DFT results

When trigonal Ca1 Mg2 Sb2 (space group #164) (+2.4% uniaxial strain parallel to [1-100]) is calculated with PBE, the direction-averaged hole mass m_h (harmonic mean) is 0.204 m₀, the E_strained − E_unstrained is 3.297 meV per atom and the axial stress under uniaxial loading (tensile positive) is 1.535 GPa.

When monoclinic ordered Mg0.5Zn0.5O (space group #6) (+2% (010) biaxial strain, out-of-plane dimension fixed) is calculated with PBEsol, the direction-averaged hole mass m_h (harmonic mean) is 0.845 m₀, the E_strained − E_unstrained is 7.724 meV per atom and the average in-plane normal stress (+ tensile, − compressive) is 5.341 GPa.

We ran PBE on monoclinic K2 La1 Lu1 Te4 (space group #12) and found that its direction-averaged hole mass m_h (harmonic mean) is 0.364 m₀.

When monoclinic HfO2 (space group P21/c) (+3% biaxial strain in the (100) plane, other dimensions held) is calculated with PBE (remark: doubtful), the direction-averaged hole mass m_h (harmonic mean) is 3.867 m₀.

We ran PBE on trigonal ordered KPbP0.5Sb0.5 (space group #156) and found that its direction-averaged hole mass m_h (harmonic mean) is 0.238 m₀, its G_H is 10.92 GPa, its isotropic Young's modulus in the Voigt–Reuss–Hill (VRH) scheme is 27.51 GPa, its C11 is 38.29 GPa and its C12 is 12.30 GPa.

When monoclinic Al1 As6 Ga5 (space group #8) is calculated with PBEsol, the direction-averaged hole mass m_h (harmonic mean) is 0.110 m₀.

When rhombohedral ordered TiPtGe0.5Si0.5 (space group #160) is calculated with GLLB-SC, the direction-averaged hole mass m_h (harmonic mean) is 0.673 m₀.

We ran optB86b-vdW+U on rhombohedral ordered MgS0.5Se0.5 (space group #160) (remark: doubtful) and found that its direction-averaged hole mass m_h (harmonic mean) is 0.586 m₀.

When PbSc4Te7 (space group P-3m1) is calculated with LDA, the direction-averaged hole mass m_h (harmonic mean) is 0.457 m₀.

We ran LAK on Li8PtO6 (space group R-3) (at 2.5 GPa) and found that its direction-averaged hole mass m_h (harmonic mean) is 2.617 m₀.

We ran PBE on rhombohedral Li1 Na1 O6 Ta1 V1 (space group #146) (+2.4% isotropic strain within the (11-20) plane) and found that its direction-averaged hole mass m_h (harmonic mean) is 3.394 m₀.

When beta-quartz silica (+1.5% isotropic strain within the (10-10) plane) is calculated with PBE+D3(BJ) (remark: doubtful), the direction-averaged hole mass m_h (harmonic mean) is 2.989 m₀.

When tetragonal ordered Hf0.5Zr0.5O2 (space group #88) (+1.2% uniaxial strain parallel to [001]) is calculated with PBEsol (remark: doubtful), the direction-averaged hole mass m_h (harmonic mean) is 1.226 m₀.

We ran r2SCAN on CaCd2As2 (space group P-3m1) and found that its direction-averaged hole mass m_h (harmonic mean) is 0.140 m₀.

We ran r2SCAN on monoclinic Al1 Ga2 In3 P6 (space group #8) and found that its direction-averaged hole mass m_h (harmonic mean) is 0.236 m₀.

When monoclinic ordered Cd0.25Zn0.75Se0.5Te0.5 (space group #6) (-2.4% isotropic strain within the (001) plane) is calculated with r2SCAN (remark: doubtful), the direction-averaged hole mass m_h (harmonic mean) is 0.497 m₀.